Simulation summary

formula & symmetry & method & remark & energy of mixing ΔE$_{mix}$ (reference states: InAlP$_{2}$ and GaAlP$_{2}$, both in space group R3m) [meV atom⁻¹] \\
\hline
InGaAl2P4 & R3m & GFN1-xTB (tight binding) & doubtful: the cell and its end members may not have kept one structure & -36.95 \\